According to r2SCAN, a random alloy of ZnSn0.375Ge0.625P2 (space group I-42d) has a volume per atom of 20.9 Å3/atom.

According to r2SCAN, a random alloy of (SrxCa1−x)2SiO4 (x = 0.375) (space group P21/c, No. 14) has a volume per atom of 13.0 Å3/atom.